Computed values

We ran HSE06+D3(BJ) on Nb2WS6 (space group C2/m) (remark: doubtful: it includes the strain energy of another functional's geometry) and found that its formation enthalpy is -1.05 eV atom⁻¹. We ran mBEEF on In2Te (space group No. 12) (remark: doubtful: it includes the strain energy of another functional's geometry) and found that its formation enthalpy is -0.13 eV atom⁻¹. In the lab, In2Te (phase not stated) shows a formation enthalpy of -19.1 kcal/mol, or -0.276 eV/atom (298 K). We ran PBEsol+D3(BJ) on SrBiO3 (space group R3) and found that its formation enthalpy is -1.98 eV atom⁻¹. We ran HSE06 on RuTiScLaO6 (space group No. 146) (remark: doubtful: it includes the strain energy of another functional's geometry) and found that its formation enthalpy is -2.91 eV atom⁻¹. We ran LDA on a sheet of Ta2S and found that its formation enthalpy is -0.66 eV atom⁻¹. When an isolated sheet of Ta2FeS6 (space group No. 12) (1L) is calculated with r2SCAN+rVV10, the formation enthalpy is -0.95 eV atom⁻¹. When PbInTlCaBr6 (space group No. 146) is calculated with mBEEF, the formation enthalpy is -1.40 eV atom⁻¹. When Al4AuPd (space group No. 123) is calculated with r2SCAN+D3(BJ)-ATM+SOC (remark: doubtful: it includes the strain energy of another functional's geometry), the formation enthalpy is -0.57 eV atom⁻¹. When Co2FeMnAs2 (space group No. 26) is calculated with SevenNet-l3i5 (machine-learned potential), the formation enthalpy is -0.21 eV atom⁻¹. We ran vdW-DF-cx on CaSrSe2S2 (space group No. 30) and found that its formation enthalpy is -1.59 eV atom⁻¹. We ran MACE-MPA-0+D3(BJ) (machine-learned potential) on Sr2BaO3 (space group No. 71) and found that its formation enthalpy is -2.88 eV atom⁻¹. We ran PET-OMAD-S (machine-learned potential) on wurtzite-stannite ZnAg2GeS4 and found that its formation enthalpy is -0.39 eV atom⁻¹. When ZnAg2GeS4 (phase not stated) is measured, the formation enthalpy is -0.582 eV/atom (298 K). We ran PBEsol on Ag2CuNi4 (space group No. 63) and found that its formation enthalpy is 0.16 eV atom⁻¹. We ran PET-MAD-S 1.6 (machine-learned potential) on MgHfIr2 (space group P4/mmm) and found that its formation enthalpy is -0.86 eV atom⁻¹. We ran MACE-MPA-0 (machine-learned potential) on Nb3W13 (space group Amm2) and found that its formation enthalpy is -0.04 eV atom⁻¹. When NaAg5As2S8 (space group Pm) is calculated with PBEsol, the formation enthalpy is -0.19 eV atom⁻¹.